## NiPt<sub>6</sub>In [P4/mmm, tetragonal]
PBEsol results
DOS near E<sub>F</sub> (about ±0.2 eV): 1.236 states/eV per atom

## Ca2Au5Al2 [P4/mmm]
HSE06 results
remark: doubtful
DOS near E<sub>F</sub> (about ±0.2 eV): 0.269 states/eV per atom